DFT results

Compound  Case  Functional  Remark  Thermodynamically stable charge state with the Fermi level at the Si valence band maximum [e]  Stable charge state with the Fermi level at the conduction band minimum of Si [e]
Si monovacancy near the SiO2/Si(001) interface (model 3)  3.4 Å into the Si from interface 1, at a site bonded to 4 Si  HISS  one site in one model; shallow levels aren't counted; a nearby site is lower; a lower state of another sort isn't counted; includes a wider rearrangement of the stack  0.00  -1